{"formula": "O_i near the a-ZrO₂/a-Al₂O₃ interface", "case": "5.3 Å deep in the amorphous ZrO₂ measured from interface #1, number of Zr bonds 3 for charge +2 e and 3 for charge -2 e", "xc": "TASK", "remark": "one site in one model; the glass itself may hold the carrier; the defect moves or rebonds away from this site; not converged with the cell's size; its depth differs with its charge; the same calculation in HSE06 missed its lab check", "trap energy E_T − E_V for the +2/0 transition, with respect to the a-ZrO₂ valence band [eV]": 0.20}